Relaxed structures from a DFT study of P at the Σ13 (510)[001] symmetric tilt grain boundary in fcc Cu

They can include metastable forms and reference structures, such as a clean host or a free molecule. Learned potentials proposed many of the starting structures, and made any amorphous part.

A bicrystal and its third vector (Cu203P), relaxed in r2SCAN:
204
Lattice="10.727 0 0.0002 0 9.1162 -0.0041 0.0005 -0.0108 24.3263" pbc="T T T"
Cu 2.686 0.599 0.002
Cu 6.262 0.599 0.003
Cu 9.838 0.599 0.002
Cu 2.686 6.125 0.003
Cu 6.262 6.123 0.003
Cu 9.838 6.125 0.003
Cu 0.899 7.957 0.002
Cu 4.474 7.958 0.003
Cu 8.051 7.958 0.003
Cu 2.686 2.716 1.156
Cu 6.262 2.715 1.157
Cu 9.839 2.716 1.156
Cu 0.899 0.91 1.522
Cu 4.474 0.913 1.521
Cu 8.05 0.913 1.521
Cu 2.685 8.12 1.777
Cu 6.262 8.119 1.777
Cu 9.839 8.12 1.776
Cu 0.899 6.394 1.907
Cu 4.473 6.394 1.908
Cu 8.051 6.394 1.908
Cu 2.686 4.806 2.251
Cu 6.262 4.807 2.253
Cu 9.838 4.806 2.251
Cu 0.899 3.075 2.753
Cu 4.474 3.077 2.752
Cu 8.051 3.078 2.752
Cu 2.686 1.214 3.159
Cu 6.262 1.215 3.16
Cu 9.838 1.214 3.159
Cu 0.899 8.517 3.496
Cu 4.473 8.515 3.495
Cu 8.052 8.515 3.495
Cu 2.685 6.787 3.818
Cu 6.262 6.787 3.822
Cu 9.839 6.787 3.818
Cu 0.899 5.116 4.124
Cu 4.475 5.118 4.123
Cu 8.05 5.118 4.123
Cu 2.685 3.384 4.459
Cu 6.262 3.384 4.456
Cu 9.839 3.384 4.459
Cu 0.899 1.588 4.842
Cu 4.472 1.591 4.836
Cu 8.052 1.591 4.836
Cu 2.684 8.919 5.224
Cu 6.262 8.919 5.219
Cu 9.84 8.919 5.223
Cu 0.899 7.169 5.604
Cu 4.469 7.163 5.605
Cu 8.055 7.163 5.605
Cu 2.685 5.425 5.936
Cu 6.262 5.424 5.945
Cu 9.839 5.425 5.936
Cu 0.899 3.693 6.24
Cu 4.471 3.696 6.233
Cu 8.053 3.696 6.233
Cu 2.684 1.965 6.57
Cu 6.262 1.962 6.56
Cu 9.84 1.965 6.57
Cu 4.471 0.208 6.94
Cu 8.053 0.208 6.94
Cu 0.899 0.215 6.955
Cu 2.681 7.533 7.337
Cu 6.262 7.534 7.316
Cu 9.842 7.533 7.337
Cu 0.898 5.737 7.693
Cu 4.452 5.734 7.718
Cu 8.071 5.734 7.718
Cu 6.262 3.996 8.046
Cu 2.683 4.009 8.064
Cu 9.841 4.009 8.064
Cu 4.472 2.333 8.351
Cu 8.052 2.333 8.351
Cu 0.899 2.361 8.381
Cu 2.685 0.614 8.675
Cu 6.262 0.603 8.657
Cu 9.839 0.614 8.675
Cu 0.898 7.935 9.009
Cu 4.476 7.899 8.995
Cu 8.048 7.899 8.996
Cu 6.262 6.047 9.367
Cu 2.682 6.037 9.469
Cu 9.842 6.036 9.47
Cu 4.491 4.302 9.924
Cu 8.033 4.302 9.924
Cu 0.899 4.343 10.013
Cu 2.693 2.73 10.279
Cu 6.262 2.693 10.252
Cu 9.831 2.73 10.278
Cu 0.899 1.024 10.409
Cu 4.471 0.981 10.387
Cu 8.053 0.981 10.387
Cu 2.713 8.209 10.642
Cu 6.262 8.215 10.62
Cu 9.811 8.21 10.642
P 0.898 6.469 10.924
Cu 4.55 6.389 11.017
Cu 7.972 6.389 11.017
Cu 0.899 8.487 12.144
Cu 2.699 1.134 12.169
Cu 6.262 1.136 12.17
Cu 9.826 1.134 12.168
Cu 0.899 2.938 12.2
Cu 4.503 2.946 12.167
Cu 8.022 2.947 12.167
Cu 2.771 4.738 12.238
Cu 9.755 4.739 12.23
Cu 4.494 8.502 12.168
Cu 8.03 8.502 12.168
Cu 6.262 4.803 12.253
Cu 0.899 6.328 13.175
Cu 4.476 6.393 13.333
Cu 8.05 6.393 13.332
Cu 2.694 8.188 13.68
Cu 6.262 8.179 13.705
Cu 9.83 8.189 13.68
Cu 0.899 0.951 13.932
Cu 4.48 0.967 13.951
Cu 8.045 0.968 13.951
Cu 2.689 2.691 14.078
Cu 6.263 2.691 14.086
Cu 9.836 2.692 14.077
Cu 0.899 4.288 14.412
Cu 4.473 4.29 14.406
Cu 8.053 4.29 14.405
Cu 2.659 6.01 14.882
Cu 6.263 6.015 14.924
Cu 9.866 6.011 14.883
Cu 0.899 7.847 15.282
Cu 4.468 7.877 15.332
Cu 8.057 7.877 15.332
Cu 2.683 0.572 15.657
Cu 6.263 0.575 15.672
Cu 9.842 0.572 15.657
Cu 0.899 2.3 15.974
Cu 4.473 2.309 15.983
Cu 8.053 2.309 15.983
Cu 2.684 3.977 16.284
Cu 6.263 3.978 16.282
Cu 9.841 3.977 16.283
Cu 0.899 5.707 16.625
Cu 4.462 5.708 16.615
Cu 8.063 5.708 16.615
Cu 2.678 7.496 16.99
Cu 6.263 7.5 17
Cu 9.848 7.496 16.99
Cu 0.899 0.162 17.371
Cu 4.471 0.174 17.388
Cu 8.054 0.175 17.388
Cu 2.685 1.927 17.763
Cu 6.263 1.933 17.768
Cu 9.841 1.928 17.763
Cu 0.899 3.664 18.094
Cu 4.475 3.669 18.098
Cu 8.05 3.669 18.098
Cu 2.685 5.395 18.398
Cu 6.263 5.396 18.393
Cu 9.841 5.395 18.398
Cu 0.899 7.132 18.73
Cu 4.471 7.132 18.724
Cu 8.054 7.132 18.724
Cu 2.683 8.883 19.103
Cu 6.263 8.888 19.105
Cu 9.842 8.883 19.103
Cu 0.899 1.554 19.485
Cu 4.473 1.559 19.492
Cu 8.052 1.559 19.492
Cu 2.687 3.353 19.871
Cu 6.263 3.354 19.873
Cu 9.839 3.353 19.871
Cu 0.899 5.086 20.212
Cu 4.473 5.09 20.212
Cu 8.053 5.09 20.212
Cu 2.687 6.758 20.516
Cu 6.263 6.759 20.511
Cu 9.838 6.758 20.516
Cu 0.899 8.486 20.834
Cu 4.474 8.486 20.833
Cu 8.052 8.486 20.833
Cu 2.687 1.182 21.166
Cu 6.263 1.185 21.167
Cu 9.839 1.182 21.166
Cu 0.9 3.044 21.574
Cu 4.475 3.049 21.577
Cu 8.051 3.049 21.577
Cu 2.686 4.779 22.084
Cu 6.263 4.779 22.078
Cu 9.841 4.779 22.084
Cu 0.9 6.37 22.422
Cu 4.474 6.368 22.426
Cu 8.052 6.368 22.426
Cu 2.687 8.095 22.556
Cu 6.263 8.093 22.555
Cu 9.839 8.095 22.556
Cu 0.9 0.882 22.807
Cu 4.476 0.884 22.807
Cu 8.05 0.884 22.807
Cu 2.687 2.684 23.168
Cu 6.263 2.686 23.17
Cu 9.839 2.684 23.168
Cu 0.899 4.274 24.318
Cu 4.472 4.273 24.319
Cu 8.053 4.273 24.321
